| Crystal | Case | Method | Remark | Activation energy of the vacancy hop relative to Zr's own (barrier difference less binding) [eV] |
|---|---|---|---|---|
| Sn_Zr in a-Cu50Zr50 | mean over sites | RPBE on r2SCAN geometries | the same calculation in r2SCAN missed its lab check; a learned potential made the glass; only 1 site gave a value; sites were chosen for an easy hop of the host's atom | 0.10 |
| V substituting for Zr in amorphous Ru50Zr50 | mean over sites | PBEsol on r2SCAN geometries | the same calculation in r2SCAN missed its lab check; a learned potential made the glass; only 1 site gave a value; sites were chosen for an easy hop of the host's atom | 0.35 |